Simulation summary

Task: estimate the HISS result for Mn3Si [Pm-3m].
Answer: D(E) averaged from about 0.2 eV below to about 0.2 eV above EF 0.476 states/eV per atom, spin polarization ratio near the Fermi energy -46.74 % and highest spin magnetic moment among all atomic sites 4.466 μB
When Mn3Si (DO3, Fm-3m) is measured, the ordered moment is 0.19 μB (for Mn, A,C site).

Q: What does PBEsol give for O2Te [Fdd2] (remark: doubtful: it relaxed to a cell whose proportions differ from the given one's by over 8%)?
A: The static relative permittivity is 18.8.
Measurements on O2Te (P41212) find a static permittivity of 23.44 (single crystal).

Q: What does PBEsol on HSE06 bands + spin-orbit coupling give for ordered Ga0.25Al0.75N [R-3m]?
A: The μn (directional avg., T = 300 K) is 471.0 cm²/Vs, the mobility of electrons within the basal plane at T = 300 K is 476.7 cm²/Vs and the c-axis component of the electron mobility tensor at 300 K is 459.6 cm²/Vs.
When Ga0.25Al0.75N (alloy, P63mc) is measured, the electron mobility is 23.3 cm²/(V s) (film, 8.1e+18 carriers per cm³, n-type, Si-doped).

Task: estimate the PET-OMAD-S (machine-learned potential) result for CsInBr2 [R-3m].
Answer: volume per atom 39.9 Å^3/atom

Q: What does PBEsol give for chalcopyrite Ga0.5Al0.5As?
A: The E_form is -0.37 eV atom⁻¹.

Q: What does WC give for YAlO2S [P4mm]?
A: The volume per atom is 14.5 Å^3/atom.

Task: estimate the PBEsol result for Br4Ga2HgPb [C2/m].
Answer: bulk modulus K 22 GPa

Task: estimate the HSE03 result for Y3Co2Ga [P4/mmm].
Answer: D(E) averaged from about 0.2 eV below to about 0.2 eV above EF 0.461 states/eV per atom, spin polarization ratio near the Fermi energy -2.88 % and highest spin magnetic moment among all atomic sites 1.709 μB

Task: estimate the PBEsol result for Si13C [I-4m2].
Answer: D(E) averaged from about 0.4 eV below to about 0.4 eV above EF 0.070 states/eV per atom, Voigt–Reuss–Hill shear modulus 62.56 GPa, Hill-averaged Young's modulus 155.6 GPa, elastic stiffness c11 185.5 GPa, elastic stiffness c12 49.09 GPa and elastic stiffness c13 68.40 GPa

Q: What does PET-OMAD-S (machine-learned potential) give for BHf5N4 [I4/m]?
A: The E_form is -1.72 eV atom⁻¹.

Q: What does PBEsol give for FePrSi [P4/nmm]?
A: The ρ_calc is 7.124 g/cm³, the nearest-neighbor distance averaged over all atoms is 2.503 Å, the unit cell dimension a is 3.987 Å, the lattice parameter c is 6.594 Å and the mean distance between the iron site and the 4 closest atoms is 2.305 Å.
When it is measured, a = 4.072, c = 6.927 Å (PbFCl type).

Q: What does PBEsol give for Br2CdH4O2 [C2/m]?
A: The theoretical smallest valence-to-conduction band gap at the same k-point is 3.111 eV.

Task: estimate the mBEEF result for O2W [Fm-3m] (at 15 gigapascals).
Answer: D(E) averaged from about 0.2 eV below to about 0.2 eV above EF 1.420 states/eV per atom and mean Fermi velocity ⟨vF⟩ 2.086 10⁵ m/s

Q: What does PET-OMat-S (machine-learned potential) give for Hg3SSe2 [P3m1] (remark: without LO-TO splitting)?
A: The highest optical phonon frequency at Γ is 248 1/cm.

Task: estimate the HSE06 result for Zr5Ta [P-62m] (on the lattice of Ti5Ta) (remark: without LO-TO splitting).
Answer: highest optical phonon frequency at Γ 278 1/cm

Task: estimate the PET-OMat-S (machine-learned potential) result for Al7N2P4As [R3m].
Answer: bulk modulus K 90 GPa